Simulation summary

Q: What does rev-vdW-DF2//r2SCAN+rVV10 give for the etch step (*Ge)SiH3 + *Ge-H → *Ge + *Ge + SiH4(g) (SiH4 leaving, with a neighbour's H; once the site has reacted with 2 H2) on hydrogen-passivated Si0.5Ge0.5(100)-2×1 surface with a single H bonded to every dimer atom (initial coordination shell of the reacting Si: 3 H at 1.48, 1.48 and 1.49 Å plus 1 Ge at 2.39 Å, scissile bond 2.39 Å, supercell area 1.22 nm²) (remark: not checked against measurements; may include the relief of strain in an etched pit; one random arrangement of the alloy)?
A: The reaction energy to the adsorbed products, before desorption is 0.49 eV.

Task: estimate the optB88-vdW//rev-vdW-DF2 result for the reaction Al(Me-amd)I* → Al(Me-amd)* + I* on Al-terminated NiAl(100) (Me-amd: N,N'-dimethylacetamidinate) (remark: this method puts whole depositions too far uphill).
Answer: ΔE_rxn (species adsorbed separately) -0.11 eV

Q: What does optB88-vdW//rev-vdW-DF2 give for the fragmentation Hf(CH2)(CH3)(a) → Hf(CH3)(a) + CH2(a) on (210)-oriented HfSi with silicon termination (axis convention b < c < a) (remark: this method puts whole depositions too far uphill)?
A: The ΔE_rxn (species adsorbed separately) is 0.43 eV.

Task: estimate the r2SCAN+rVV10//rev-vdW-DF2 result for the reaction CH2CH* → C2H2* + H* on Si/Ti-terminated Ti5Si3(0001) (remark: not checked against measurements; run without spin, with rev-vdW-DF2's change with spin added; the program warned about an electronic state).
Answer: ΔE_rxn (species adsorbed separately) -2.01 eV

Q: What does rev-vdW-DF2 give for COH(a) → CO(a) + H(a) on the Ir(100) facet (remark: not checked against measurements)?
A: The ΔE_rxn (species adsorbed separately) is -0.85 eV.

Task: estimate the r2SCAN+rVV10 result for the reaction P=O + H2 → P(H)-OH of one molecule with one P=O bond in Si28B6P4O75 model of BPSG with three B and two P for every 14 Si (minimum encountered when sampling such bonds) (remark: this method missed its lab check on reaction energies; the glass is a bond-switching model).
Answer: product-state energy with the free molecule plus empty glass as the zero of energy (negative = more stable) 0.29 eV

Q: What does HSE06-D3(BJ)//r2SCAN+rVV10 give for the etch step (*N)SiF3 + HF(g) + HF(g) → *NH + HF(g) + SiF4(g) (HF breaking the last Si-N back bond, with a second HF as the proton's relay; once the site has reacted with 2 HF; the site also has a dative bond to *NH2) on a-Si3N4 surface model with 4.3 NH2 sites and 4.3 NH sites per nm² (scission of the 1.73 Å bond at five-coordinate Si, initially bound to F (1.61, 1.61, 1.63 Å) and N (1.73, 2.15 Å), 1.16 nm² cell) (remark: not checked against measurements; its edge-sharing tetrahedra may be unusually reactive; one patch of a glass that a learned potential made; one site of one small amorphous model; the surface is metastable, as it has a lower form)?
A: The energy of the separated products relative to the separated reactants is -0.34 eV.

Task: estimate the r2SCAN+rVV10 result for the reaction OH* + H* → H2O(g) (recombinative desorption) at two neighbouring top atoms (In-OH and In-H) on InN(0001) with co-adsorbed H on surrounding sites (θ_H = 0.75 ML, cell area 1.30 nm²) (remark: not checked against measurements; a structure isn't fully relaxed; its electronic state is in doubt; the surface rearranged as it relaxed).
Answer: reaction energy to the adsorbed products, before desorption 0.43 eV and product desorption energy 1.02 eV

Q: What does PBE0-D3(BJ) on r2SCAN+rVV10 geometries give for the reaction Si-O + HF → Si-F + H-O of one molecule with one Si-O bond in amorphous phase of La2Si2O7 (avg. over 3 typical bond sites) (remark: the same calculation in r2SCAN+rVV10 missed its lab check on reaction energies; a learned potential made the glass; the search is unsure in glasses with a metal; many such bonds gave no path; at some sites the attacked bond doesn't fully break)?
A: The product-state energy with the free molecule plus empty glass as the zero of energy (negative = more stable) is 0.37 eV.

Q: What does r2SCAN+rVV10//rev-vdW-DF2 give for the reaction CH3C* → CH3* + C* on Al-terminated D023-ZrAl3(110) (remark: not checked against measurements)?
A: The ΔE_rxn (species adsorbed separately) is 0.35 eV.

Task: estimate the rev-vdW-DF2 on r2SCAN+rVV10 geometries result for the reaction Si-O + HBr → Si-Br + H-O of one molecule with one Si-O bond in amorphous SiOₓ with x = 1.75 (modelled as Si40O70) (at one 1.63 Å bond picked as typical, with the attacked Si bonded to 4 O, and the leaving O to 2 Si at an angle of 137° to the bond) (remark: the same calculation in r2SCAN+rVV10 missed its lab check on reaction energies; the glass is a bond-switching model).
Answer: product-state energy with the free molecule plus empty glass as the zero of energy (negative = more stable) 1.30 eV

Q: What does r2SCAN+rVV10 give for the reaction CH3* + H* → CH4(g) (recombinative desorption) at two bonded surface atoms (Ga-CH3 and N-H) on otherwise clean (10-10) surface of GaN subjected to −1.5% strain in the surface plane (1.28 nm² simulation cell) (remark: not checked against measurements)?
A: The net reaction energy to the desorbed, separated products is 1.70 eV, the reaction energy to the adsorbed products, before desorption is 1.42 eV and the product desorption energy is 0.27 eV.

Q: What does r2SCAN+rVV10 give for the reaction In-O + NH3 → In-NH2 + H-O of one molecule with one In-O bond in amorphous phase of In2O3 (minimum encountered when sampling such bonds) (remark: this method missed its lab check on reaction energies; a learned potential made the glass; the search is unsure in glasses with a metal)?
A: The product-state energy with the free molecule plus empty glass as the zero of energy (negative = more stable) is 0.11 eV.

Task: estimate the rev-vdW-DF2 result for HCO(a) → CH(a) + O(a) on the Al-terminated (10-11) face of Ni2Al3 (remark: not checked against measurements).
Answer: ΔE_rxn (species adsorbed separately) -2.01 eV

Task: estimate the r2SCAN+rVV10//rev-vdW-DF2 result for the surface reaction AlH(CH3)2I* + Cu* → AlH(CH3)I* + Cu(CH3)* on θ-CuAl2(101) with a mixed Al/Cu surface termination (remark: this method puts whole depositions too far uphill; a bond is so stretched that an adsorbate may be little more than its pieces).
Answer: ΔE_rxn (species adsorbed separately) 0.27 eV

Task: estimate the rev-vdW-DF2 result for SiH2OC(CF3)(CHC(CF3)(O))(ads) → SiHOC(CF3)(CHC(CF3)(O))(ads) + H(ads) on Rh(100) (remark: not checked against measurements).
Answer: ΔE_rxn (species adsorbed separately) -0.96 eV

Task: estimate the rev-vdW-DF2 result for the surface reaction SiH3CH2CHCH2_ads → SiH2CH2CHCH2_ads + H_ads on NiSi(010) terminated by both Ni and Si atoms (axis convention b < a < c) (remark: not checked against measurements).
Answer: ΔE_rxn (species adsorbed separately) -0.35 eV

Q: What does RPBE//rev-vdW-DF2 give for the surface reaction AlH(CH3)2Cl(ads) + RuCl(CO)3(ads) → Ru(CH3)Cl(CO)3(ads) + AlH(CH3)Cl(ads) on Al/Ru-terminated RuAl(110) (remark: this method puts whole depositions too far uphill)?
A: The ΔE_rxn (species adsorbed separately) is -0.85 eV.

Task: estimate the RPBE//rev-vdW-DF2 result for the reaction Mo((CH3)3CN)2(NH)* → Mo((CH3)3CNH)((CH3)3CN)N* on Mo/N-terminated β-Mo2N(001) (remark: this method puts whole depositions too far uphill).
Answer: ΔE_rxn (species adsorbed separately) 0.00 eV

Task: estimate the rev-vdW-DF2 result for the reaction SiH2Cl2* → SiHCl2* + H* on Si-terminated NiSi2(111) precovered with 8.7 Cl per nm² (1.15 nm² cell) (remark: not checked against measurements; the surface itself rearranges; an adsorbed state may be short-lived).
Answer: ΔE_rxn (species adsorbed separately) 0.94 eV

Q: What does optB88-vdW//rev-vdW-DF2 give for the reaction HI* → H* + I* on Ru(0001) precovered with 3.1 Me-amd per nm² (1.59 nm² cell, Me-amd: N,N'-dimethylacetamidinate) (remark: not checked against measurements)?
A: The ΔE_rxn (species adsorbed separately) is -2.19 eV.

Q: What does rev-vdW-DF2 give for the reaction TiCpCl3* + SiCl3* → TiCpCl2* + SiCl4* on Si/Ti-terminated C54-TiSi2(131) (axes a < b < c) (remark: this method puts whole depositions too far uphill)?
A: The ΔE_rxn (species adsorbed separately) is 1.05 eV.

Task: estimate the PBE0-D3(BJ) on r2SCAN+rVV10 geometries result for the reaction Te-O + NH3 → Te-NH2 + H-O of one molecule with one Te-O bond in amorphous phase of TeO2 (one site picked for a low-lying product, d(Te–O) = 2.12 Å, ∠Te–O–Te = 141°, attacked Te bound to 4 O, leaving O to 2 Te) (remark: the same calculation in r2SCAN+rVV10 missed its lab check on reaction energies; a learned potential made the glass; other bonds change too).
Answer: product-state energy with the free molecule plus empty glass as the zero of energy (negative = more stable) -0.21 eV

Q: What does RPBE//rev-vdW-DF2 give for the reaction N2H4* → 2 NH2* on Mo(321) precovered with 2.4 (Cp) per nm² (1.67 nm² cell) (remark: not checked against measurements; the layer rearranges into a lower form than its reference; the layer has a lower arrangement that the search missed)?
A: The ΔE_rxn (species adsorbed separately) is -3.27 eV.